Computed values

According to DFT (r2SCAN), monoclinic ordered CuGaSe0.5Te1.5 in Cm, No. 8 has a mean bond length at the Ga site for 4-fold coordination of 2.608 Å. According to DFT (LDA), rhombohedral TlCaTeI in R3m, No. 160 has a single-crystal elastic constant C13 of 20.59 GPa, a single-crystal elastic constant C33 of 42.17 GPa, a single-crystal elastic constant C44 of 15.97 GPa and a Poisson's ratio (Hill) of 0.301. At the optB88-vdW level, trigonal SnHf2Se4Te2 in P3m1, No. 156 shows a density of electronic states g(E) within roughly 0.4 eV on either side of the Fermi level of 0.202 states/eV per atom. According to DFT (PBEsol), Pd substituting for Pt in MgIrPtZn in F-43m (1 in 8) has a substitutional energy of 0.12 eV. At the hybrid DFT (HSE06) level, the neutral Si_i defect in monoclinic hafnium zirconium nickel silicide Hf2ZrNi4Si4 in C2/m, No. 12 (pure-element reservoirs, 33-atom supercell) (remark: doubtful: it includes the strain energy of another functional's geometry) shows a formation enthalpy of 2.57 eV. At the hybrid DFT (HSE06) level, a (0 1 0)-oriented double perovskite La2LiSbO6 surface (5.7 Å thick) shows an E_vac − E_VBM of 6.26 eV. At the vdW-DF2 level, a (0 0 1)-oriented orthorhombic tantalum rhodium phosphide TaRhP surface in Pnma, No. 62 (10.7 Å thick) shows a density of electronic states g(E) within roughly 0.2 eV on either side of the Fermi level of 0.810 states/eV per atom. At the r2SCAN+D3(BJ) level, triclinic Al2In5SiSb6 in P1, No. 1 (pair in the close arrangement) (remark: doubtful) shows a calculated width of the largest electronic gap close to EF of 0.698 eV.